Computed values

Q: What does GAM give for hafnium replacing scandium in AlIrSc$_2$ [#225] (substituted fraction x = 1/16) (remark: doubtful: it includes the strain energy of another functional's geometry)?
A: The substitution energy E$_{sub}$ is 0.15 eV.

Task: estimate the vdW-DF-cx result for manganese replacing antimony (5-fold site) in stibnite (Sb$_2$S$_3$) (substituted fraction x = 1/16) (remark: doubtful: it includes the strain energy of another functional's geometry).
Answer: substitution energy E$_{sub}$ 0.05 eV

Q: What does GAM give for Ga substituting for Ta in TaS2 [R-3m] (1 in 8) (remark: doubtful: it includes the strain energy of another functional's geometry)?
A: The substitution energy E$_{sub}$ is 1.33 eV.

Task: estimate the MS-PBEl result for yttrium replacing hafnium in HfScP$_2$ [#141] (substituted fraction x = 1/8) (remark: doubtful: it includes the strain energy of another functional's geometry).
Answer: substitution energy E$_{sub}$ -0.83 eV

Q: What does PET-OMAD-S (machine-learned potential) give for silver replacing yttrium in hexagonal YSi$_2$ (substituted fraction x = 1/8)?
A: The substitution energy E$_{sub}$ is 3.55 eV.

Q: What does r²SCAN+D3(BJ) give for Zn substituting for In (site 1 of 4) in In4Ga4Se7Te [P1] (1 in 8)?
A: The substitution energy E$_{sub}$ is 0.70 eV.

Q: What does DFT-PBEsol give for Zn substituting for Ni in Y2NiGe3 [P6/mmm] (1 in 4) (remark: doubtful)?
A: The substitution energy E$_{sub}$ is 1.13 eV.

Task: estimate the PET-OMat-S (machine-learned potential) result for sulfur replacing tellurium in RhY$_6$Te$_2$ [#157] (substituted fraction x = 1/6).
Answer: substitution energy E$_{sub}$ 0.04 eV

Task: estimate the DFT-HSE06 result for nitrogen replacing sulfur (4-fold site) in Co$_2$BaS$_3$ [#63] (substituted fraction x = 1/12) (remark: doubtful: it includes the strain energy of another functional's geometry).
Answer: substitution energy E$_{sub}$ 2.21 eV

Q: What does SevenNet-l3i5 (machine-learned potential) give for chromium replacing vanadium in Cu$_3$Pd$_4$V [#51] (substituted fraction x = 1/4)?
A: The substitution energy E$_{sub}$ is 0.43 eV.

Task: estimate the DFT-r2SCAN result for mercury replacing aluminum (site 3 of 3) in Al$_6$Ru [#63] (substituted fraction x = 1/24).
Answer: substitution energy E$_{sub}$ 1.03 eV

Task: estimate the DFT-r2SCAN result for Ga substituting for Si in Co3Si [I4/mcm] (1 in 8) (remark: doubtful).
Answer: substitution energy E$_{sub}$ 0.71 eV

Q: What does DFT-HSE06 give for Sr substituting for Ca (14-fold site) in Ca5MgGa2 [Fmmm] (1 in 20)?
A: The substitution energy E$_{sub}$ is 0.21 eV.

Task: estimate the MS-PBEl result for Pb substituting for Sn (6-fold site) in Sn3As2Se6 [P-3] (1 in 9) (remark: doubtful: it includes the strain energy of another functional's geometry).
Answer: substitution energy E$_{sub}$ -0.36 eV

Task: estimate the vdW-DF result for zinc replacing aluminum in AlGaPAs [#25] (substituted fraction x = 1/8) (remark: doubtful: it includes the strain energy of another functional's geometry).
Answer: substitution energy E$_{sub}$ 1.35 eV

Q: What does DFT-r2SCAN give for iron replacing aluminum (next to 8 Al, 1 Cu, 2 Ti and 1 W) in Al$_8$CuWTi$_2$ [#38] (substituted fraction x = 1/24)?
A: The substitution energy E$_{sub}$ is 0.08 eV.

Task: estimate the MACE-MPA-0 (machine-learned potential) result for mercury replacing gallium (site 4 of 6) in AlGa$_3$N$_3$As [#6] (substituted fraction x = 1/12).
Answer: substitution energy E$_{sub}$ 2.21 eV

Task: estimate the DFT-r2SCAN result for palladium replacing platinum in Ag$_3$Pt [#187] (substituted fraction x = 1/9).
Answer: substitution energy E$_{sub}$ 0.01 eV

Task: estimate the DFT-PBEsol result for phosphorus replacing sulfur (site 1 of 3) in GaMnLa$_3$S$_7$ [#173] (substituted fraction x = 1/14) (remark: not the ground state).
Answer: substitution energy E$_{sub}$ 2.31 eV

Q: What does r²SCAN+D3(BJ)-ATM give for Ga substituting for In in Sr2Pt4Zn3In [P-4m2] (1 in 4)?
A: The substitution energy E$_{sub}$ is -0.38 eV.

Q: What does DFT-PBEsol give for Sb substituting for Te (site 2 of 3) in Mg2Cd3Se2Te3 [Cm] (1 in 9) (remark: doubtful)?
A: The substitution energy E$_{sub}$ is 1.70 eV.

Q: What does DFT-PBEsol give for La substituting for Sc (LaSc) (next to 1 Co, 4 Rh, 6 Sc and 3 Zn) in rhombohedral Sc₄Rh₂CoZn [No. 166] (1 of 16 replaced)?
A: The substitution energy E$_{sub}$ is 1.26 eV.

Q: What does DFT-PBEsol give for Cd substituting for Ni in 2H-BaNiO3 [P63/mmc] (1 in 6)?
A: The substitution energy E$_{sub}$ is 3.02 eV.

Task: estimate the PET-OMat-S (machine-learned potential) result for rhodium replacing molybdenum in MoP$_2$ [#36] (substituted fraction x = 1/12).
Answer: substitution energy E$_{sub}$ 0.95 eV

Q: What does DFT-r2SCAN give for sulfur replacing oxygen (next to 1 Ge and 2 Zr) in TiZr$_2$GeO$_8$ [#65] (substituted fraction x = 1/32)?
A: The substitution energy E$_{sub}$ is 4.70 eV.

Q: What does r²SCAN+rVV10 give for germanium replacing aluminum (site 2 of 2) in Al$_4$Ga$_3$N$_7$ [#12] (substituted fraction x = 1/16)?
A: The substitution energy E$_{sub}$ is 5.35 eV.

Q: What does DFT-PBEsol give for Sr substituting for Ba (site 1 of 2) in NaBa3Ru2O9 [P-3m1] (1 in 6)?
A: The substitution energy E$_{sub}$ is 0.19 eV.

Q: What does PET-OMat-S (machine-learned potential) give for tin replacing iron in full-Heusler AlFeCo$_2$ (substituted fraction x = 1/8)?
A: The substitution energy E$_{sub}$ is 1.02 eV.

Q: What does PET-OMat-S (machine-learned potential) give for Ni substituting for Si in BaSi2 [P4332] (1 in 16)?
A: The substitution energy E$_{sub}$ is -0.62 eV.

Q: What does PET-OMAD-S (machine-learned potential) give for selenium replacing sulfur in Bi$_2$Rh$_3$S$_2$ [#199] (substituted fraction x = 1/8)?
A: The substitution energy E$_{sub}$ is 0.27 eV.

Task: estimate the DFT-PBEsol result for gallium replacing zinc in ZnCu$_4$Ca$_2$Ge$_3$ [#115] (substituted fraction x = 1/4).
Answer: substitution energy E$_{sub}$ -0.36 eV

Task: estimate the DFT-PBEsol result for In substituting for Mg in MgMoRh2 [P4/mmm] (1 in 8).
Answer: substitution energy E$_{sub}$ -0.28 eV